Calculated properties

Within HSE06, N migration by the interstitial mechanism in bixbyite In2O3 [Ia-3] (path: the lowest for long-range travel, charge +3) (remark: a rival form or path lies close; not checked against measurements) is found to have a lowest principal component of the activation elastic dipole tensor, transition state minus the orientation average of the ground state (positive if the crystal expands) of -8.3 eV, an intermediate principal value of the saddle-point elastic dipole tensor relative to the orientation-averaged ground state (positive = expansive) of -5.6 eV and a largest principal value of the saddle-point elastic dipole tensor relative to the orientationally averaged ground-state dipole tensor (positive for lattice expansion) of 3.7 eV.
Within r²SCAN, migration of the Ga(Ni)–V(Ni) pair in MnP-type nickel monosilicide (path: the lowest for long-range travel along one line) (remark: a rival form or path lies close; not checked against measurements) is found to have a lowest principal component of the activation elastic dipole tensor, transition state minus the orientation average of the ground state (positive if the crystal expands) of 1.6 eV, an intermediate principal value of the saddle-point elastic dipole tensor relative to the orientation-averaged ground state (positive = expansive) of 8.3 eV and a largest principal value of the saddle-point elastic dipole tensor relative to the orientationally averaged ground-state dipole tensor (positive for lattice expansion) of 13.6 eV.
Diffusion of interstitial Br in monoclinic hafnium(IV) oxide (path: the lowest for long-range travel within one plane, charge +1) was studied in r²SCAN (remark: a rival form or path lies close; not checked against measurements), where its lowest principal component of the activation elastic dipole tensor, transition state minus the orientation average of the ground state (positive if the crystal expands) equals -8.8 eV, its intermediate principal value of the saddle-point elastic dipole tensor relative to the orientation-averaged ground state (positive = expansive) equals 11.1 eV and its largest principal value of the saddle-point elastic dipole tensor relative to the orientationally averaged ground-state dipole tensor (positive for lattice expansion) equals 25.9 eV.
Diffusion of interstitial Ni in hexagonal lanthanum sesquioxide (path: the lowest for long-range travel within one plane, charge 0) was studied in r²SCAN (remark: not checked against measurements), where its lowest principal component of the activation elastic dipole tensor, transition state minus the orientation average of the ground state (positive if the crystal expands) equals -9.0 eV, its intermediate principal value of the saddle-point elastic dipole tensor relative to the orientation-averaged ground state (positive = expansive) equals -7.1 eV and its largest principal value of the saddle-point elastic dipole tensor relative to the orientationally averaged ground-state dipole tensor (positive for lattice expansion) equals 1.2 eV.
Within PBEsol, migration of the Ti(Ga)–V(Ga) pair in zinc-blende gallium monoarsenide [#216] (path: the lowest for long-range travel, charge -2) (remark: a rival form or path lies close; the same calculation in r2SCAN missed its lab check) is found to have a lowest principal component of the activation elastic dipole tensor, transition state minus the orientation average of the ground state (positive if the crystal expands) of -1.5 eV, an intermediate principal value of the saddle-point elastic dipole tensor relative to the orientation-averaged ground state (positive = expansive) of 0.0 eV and a largest principal value of the saddle-point elastic dipole tensor relative to the orientationally averaged ground-state dipole tensor (positive for lattice expansion) of 5.1 eV.
Within PBEsol, diffusion of interstitial Hf in elemental silicon-I (path: the lowest for long-range travel, charge +1) (remark: a change of spin could lower the barrier; the same calculation in r2SCAN missed its lab check) is found to have a lowest principal component of the activation elastic dipole tensor, transition state minus the orientation average of the ground state (positive if the crystal expands) of -5.0 eV, an intermediate principal value of the saddle-point elastic dipole tensor relative to the orientation-averaged ground state (positive = expansive) of 9.4 eV and a largest principal value of the saddle-point elastic dipole tensor relative to the orientationally averaged ground-state dipole tensor (positive for lattice expansion) of 9.4 eV.
Migration of the O(N)–V(N) pair in rock-salt zirconium(III) nitride [#225] (path: the lowest for long-range travel) was studied in PBEsol (remark: a rival form or path lies close; not checked against measurements), where its lowest principal component of the activation elastic dipole tensor, transition state minus the orientation average of the ground state (positive if the crystal expands) equals 4.1 eV, its intermediate principal value of the saddle-point elastic dipole tensor relative to the orientation-averaged ground state (positive = expansive) equals 10.4 eV and its largest principal value of the saddle-point elastic dipole tensor relative to the orientationally averaged ground-state dipole tensor (positive for lattice expansion) equals 21.0 eV.
Diffusion of interstitial B in fcc elemental rhodium (path: the lowest for long-range travel) was studied in r²SCAN (remark: the same calculation in PBEsol missed its lab check), where its lowest principal component of the activation elastic dipole tensor, transition state minus the orientation average of the ground state (positive if the crystal expands) equals -1.0 eV, its intermediate principal value of the saddle-point elastic dipole tensor relative to the orientation-averaged ground state (positive = expansive) equals 8.9 eV and its largest principal value of the saddle-point elastic dipole tensor relative to the orientationally averaged ground-state dipole tensor (positive for lattice expansion) equals 8.9 eV.
Hf migration by the interstitial mechanism in wurtzite AlN [P63mc] (path: the lowest for long-range travel within one plane, charge +2) was studied in HSE06 (remark: a rival form or path lies close; not checked against measurements), where its lowest principal component of the activation elastic dipole tensor, transition state minus the orientation average of the ground state (positive if the crystal expands) equals -8.4 eV, its intermediate principal value of the saddle-point elastic dipole tensor relative to the orientation-averaged ground state (positive = expansive) equals 0.5 eV and its largest principal value of the saddle-point elastic dipole tensor relative to the orientationally averaged ground-state dipole tensor (positive for lattice expansion) equals 7.8 eV.
Diffusion of interstitial Ga in monoclinic zirconium(IV) oxide (path: the lowest for long-range travel within one plane, charge +3) was studied in HSE06 (remark: a rival form or path lies close; not checked against measurements), where its lowest principal component of the activation elastic dipole tensor, transition state minus the orientation average of the ground state (positive if the crystal expands) equals -8.0 eV, its intermediate principal value of the saddle-point elastic dipole tensor relative to the orientation-averaged ground state (positive = expansive) equals 15.4 eV and its largest principal value of the saddle-point elastic dipole tensor relative to the orientationally averaged ground-state dipole tensor (positive for lattice expansion) equals 20.4 eV.
Within PBEsol, migration of the Ga(Si)–V(Si) pair in 4H-carborundum [#186] (path: the lowest for long-range travel within one plane, charge -1) (remark: a rival form or path lies close; the pair may not be bound; the supercell may bias an open shell's anisotropy; not checked against measurements) is found to have a lowest principal component of the activation elastic dipole tensor, transition state minus the orientation average of the ground state (positive if the crystal expands) of 3.3 eV, an intermediate principal value of the saddle-point elastic dipole tensor relative to the orientation-averaged ground state (positive = expansive) of 8.1 eV and a largest principal value of the saddle-point elastic dipole tensor relative to the orientationally averaged ground-state dipole tensor (positive for lattice expansion) of 31.1 eV.
Within PBEsol, diffusion of interstitial P in CuAu-I ordered InGaAs2 [#115] (an ordered alloy, path: the lowest for long-range travel within one plane, charge +1) (remark: a rival form or path lies close; not checked against measurements) is found to have a lowest principal component of the activation elastic dipole tensor, transition state minus the orientation average of the ground state (positive if the crystal expands) of -4.4 eV, an intermediate principal value of the saddle-point elastic dipole tensor relative to the orientation-averaged ground state (positive = expansive) of -1.0 eV and a largest principal value of the saddle-point elastic dipole tensor relative to the orientationally averaged ground-state dipole tensor (positive for lattice expansion) of 2.4 eV.
Within r²SCAN, migration of the La(Ga)–V(Ga) pair in wurtzite gallium mononitride (path: the lowest for long-range travel within one plane, charge -3) (remark: a rival form or path lies close; not checked against measurements) is found to have a lowest principal component of the activation elastic dipole tensor, transition state minus the orientation average of the ground state (positive if the crystal expands) of -4.4 eV, an intermediate principal value of the saddle-point elastic dipole tensor relative to the orientation-averaged ground state (positive = expansive) of 1.5 eV and a largest principal value of the saddle-point elastic dipole tensor relative to the orientationally averaged ground-state dipole tensor (positive for lattice expansion) of 12.5 eV.
B migration by the vacancy mechanism in C [Fd-3m] (path: the lowest for long-range travel, on C's site, paired with a vacancy of C, charge -2) was studied in PBEsol (remark: the pair may not be bound; the same calculation in r2SCAN missed its lab check), where its lowest principal component of the activation elastic dipole tensor, transition state minus the orientation average of the ground state (positive if the crystal expands) equals -26.6 eV, its intermediate principal value of the saddle-point elastic dipole tensor relative to the orientation-averaged ground state (positive = expansive) equals 7.3 eV and its largest principal value of the saddle-point elastic dipole tensor relative to the orientationally averaged ground-state dipole tensor (positive for lattice expansion) equals 14.6 eV.
Within PBEsol, Ge migration by the interstitial mechanism in InGaZnO4 [P2/m] (with its cations ordered, path: the lowest for long-range travel along one line, charge +2) (remark: a rival form or path lies close; not checked against measurements) is found to have a lowest principal component of the activation elastic dipole tensor, transition state minus the orientation average of the ground state (positive if the crystal expands) of -2.3 eV, an intermediate principal value of the saddle-point elastic dipole tensor relative to the orientation-averaged ground state (positive = expansive) of 2.4 eV and a largest principal value of the saddle-point elastic dipole tensor relative to the orientationally averaged ground-state dipole tensor (positive for lattice expansion) of 4.9 eV.
Diffusion of interstitial Be in beta-trisilicon tetranitride (path: the lowest for long-range travel along one line, charge +2) was studied in HSE06 (remark: a rival form or path lies close; not checked against measurements), where its lowest principal component of the activation elastic dipole tensor, transition state minus the orientation average of the ground state (positive if the crystal expands) equals -9.4 eV, its intermediate principal value of the saddle-point elastic dipole tensor relative to the orientation-averaged ground state (positive = expansive) equals -8.8 eV and its largest principal value of the saddle-point elastic dipole tensor relative to the orientationally averaged ground-state dipole tensor (positive for lattice expansion) equals 0.3 eV.
Within r²SCAN, migration of the P(N)–V(N) pair in osbornite (titanium(III) nitride) (path: the lowest for long-range travel) (remark: a rival form or path lies close; not checked against measurements) is found to have a lowest principal component of the activation elastic dipole tensor, transition state minus the orientation average of the ground state (positive if the crystal expands) of 5.2 eV, an intermediate principal value of the saddle-point elastic dipole tensor relative to the orientation-averaged ground state (positive = expansive) of 9.2 eV and a largest principal value of the saddle-point elastic dipole tensor relative to the orientationally averaged ground-state dipole tensor (positive for lattice expansion) of 22.2 eV.
W migration by the vacancy mechanism in W [Im-3m] (path: a nearest-neighbour hop) was studied in RPBE (remark: the same calculation in PBEsol missed its lab check), where its lowest principal component of the activation elastic dipole tensor, transition state minus the orientation average of the ground state (positive if the crystal expands) equals -4.4 eV, its intermediate principal value of the saddle-point elastic dipole tensor relative to the orientation-averaged ground state (positive = expansive) equals 4.3 eV and its largest principal value of the saddle-point elastic dipole tensor relative to the orientationally averaged ground-state dipole tensor (positive for lattice expansion) equals 4.3 eV.
Within PBEsol, diffusion of interstitial N in α-aluminum(III) oxide (path: the lowest for long-range travel, charge -3) (remark: not checked against measurements) is found to have a lowest principal component of the activation elastic dipole tensor, transition state minus the orientation average of the ground state (positive if the crystal expands) of -5.8 eV, an intermediate principal value of the saddle-point elastic dipole tensor relative to the orientation-averaged ground state (positive = expansive) of 1.6 eV and a largest principal value of the saddle-point elastic dipole tensor relative to the orientationally averaged ground-state dipole tensor (positive for lattice expansion) of 10.6 eV.
Diffusion of interstitial H in tetragonal germanium(IV) oxide (path: the lowest for long-range travel along one line, charge +1) was studied in r²SCAN (remark: not checked against measurements), where its lowest principal component of the activation elastic dipole tensor, transition state minus the orientation average of the ground state (positive if the crystal expands) equals -3.8 eV, its intermediate principal value of the saddle-point elastic dipole tensor relative to the orientation-averaged ground state (positive = expansive) equals -0.8 eV and its largest principal value of the saddle-point elastic dipole tensor relative to the orientationally averaged ground-state dipole tensor (positive for lattice expansion) equals 2.7 eV.
Within RPBE, migration of the Zn(Mo)–V(Mo) pair in molybdenum [#229] (path: the lowest for long-range travel) (remark: the same calculation in PBEsol missed its lab check) is found to have a lowest principal component of the activation elastic dipole tensor, transition state minus the orientation average of the ground state (positive if the crystal expands) of -2.8 eV, an intermediate principal value of the saddle-point elastic dipole tensor relative to the orientation-averaged ground state (positive = expansive) of 2.1 eV and a largest principal value of the saddle-point elastic dipole tensor relative to the orientationally averaged ground-state dipole tensor (positive for lattice expansion) of 3.0 eV.
Within PBEsol, migration of the Mg(Ti)–V(Ti) pair in α-titanium (path: the lowest for long-range travel within one plane) (remark: a rival form or path lies close; this method missed its lab check) is found to have a lowest principal component of the activation elastic dipole tensor, transition state minus the orientation average of the ground state (positive if the crystal expands) of -6.7 eV, an intermediate principal value of the saddle-point elastic dipole tensor relative to the orientation-averaged ground state (positive = expansive) of -0.9 eV and a largest principal value of the saddle-point elastic dipole tensor relative to the orientationally averaged ground-state dipole tensor (positive for lattice expansion) of 3.4 eV.
Diffusion of interstitial Ru in zinc-blende indium monophosphide (path: the lowest for long-range travel, charge 0) was studied in HSE06 (remark: a rival form or path lies close; the same calculation in r2SCAN missed its lab check), where its lowest principal component of the activation elastic dipole tensor, transition state minus the orientation average of the ground state (positive if the crystal expands) equals -2.3 eV, its intermediate principal value of the saddle-point elastic dipole tensor relative to the orientation-averaged ground state (positive = expansive) equals 0.4 eV and its largest principal value of the saddle-point elastic dipole tensor relative to the orientationally averaged ground-state dipole tensor (positive for lattice expansion) equals 4.4 eV.
W migration by the vacancy mechanism in rutile SnO2 [P42/mnm] (path: the lowest for long-range travel along one line, on Sn's site, paired with a vacancy of Sn, charge -2) was studied in HSE06 (remark: not checked against measurements), where its lowest principal component of the activation elastic dipole tensor, transition state minus the orientation average of the ground state (positive if the crystal expands) equals -8.7 eV, its intermediate principal value of the saddle-point elastic dipole tensor relative to the orientation-averaged ground state (positive = expansive) equals -3.4 eV and its largest principal value of the saddle-point elastic dipole tensor relative to the orientationally averaged ground-state dipole tensor (positive for lattice expansion) equals 22.9 eV.